Computed values

Crystal  Case  Functional  Isotropic ¹⁴N hfcc [MHz]  ¹⁴N anisotropic hyperfine constant b (A∥ = a + 2b) [MHz]  CQ(¹⁴N) [MHz]  Local spin population from Voronoi analysis [electrons]
wurtzite AlN  calcium–lithium defect pair (Ca_Al–Li_Al), charge 0, spin 1/2, about C1 symmetry, nucleus: N with 4 Al at 1.86 to 1.90 Å, 2.84 Å from the atom with the most spin  PBEsol on HSE06 geometries  4.94  1.66  0.15  0.032